GGA-PBEsol run on TiAu9 [C2/m] finished: bulk modulus B_0 = 175 GPa
r²SCAN run on KGa [Pnma], neutral gallium vacancy (VGa), supercell of 32 atoms, under gallium-rich conditions finished: ΔE_f = 1.25 eV
PBEsol+DMFT run on WMoAl2 [P4mm] finished: largest screened d-shell local moment in the paramagnetic phase = 0.096 μ_B, largest instantaneous d-shell moment m_inst = 1.713 μ_B, quasiparticle mass enhancement = 1.040
DFT-LDA run on alpha-dimagnesium tricarbide, rhenium on the magnesium site (ReMg), 4.17% Re doping finished: total magnetization of the cell = 0.992 μ_B, maximum spin magnetic moment on a single atom = 0.429 μ_B